{"formula": "amorphous SiO2 with 4.1 OH per nm²", "case": "tetraisopropoxohafnium adsorbed on a full inhibitor layer of (dimethylamino)trimethylsilane (bound by SiMe3(NMe2) + H* → SiC3H9* + C2H7N; 2.8 per nm²), 1.45 nm² cell", "xc": "ωB97M-V//r2SCAN+rVV10", "remark": "not checked against measurements; one patch of a glass that a learned potential made; the slab has a lower form", "non-dissociative adsorption energy (negative if bound) [eV]": -0.94}